First-principles data

Within SCAN0, Zn₄Hg₂S₅Se (R3m) is found to have a calculated E_g (direct) of 2.380 eV. Rb₂SBr₄ (I4/mmm) was studied in DFT-PBEsol, where its average electron effective mass equals 0.64 m0. Within DFT-HSE06, ZnSc4As4S (R3m) is found to have a calculated E_g (direct) of 2.038 eV. Within vdW-DF-cx, Mg2Zn5S7 (R3m) (remark: doubtful: it includes the strain energy of another functional's geometry) is found to have an E_form of -1.05 eV atom⁻¹. Within r2SCAN+rVV10, SnZnCu₂S₂Se₂ (Fmm2) (remark: doubtful: it includes the strain energy of another functional's geometry) is found to have an E_form of -0.54 eV atom⁻¹. HfZrTi2S8 (P3m1) (-3% uniaxial strain along [11-20]) was studied in DFT (LDA), where its cell volume per atom equals 18.7 Å³ per atom. Within HISS, Zn₄Hg₂TeSSe₄ (C2) is found to have a cell volume per atom of 24.9 Å³ per atom. Within PET-OMat-S (machine-learned potential), Ge₅S₂Te₃ (Cm) is found to have a cell volume per atom of 25.7 Å³ per atom.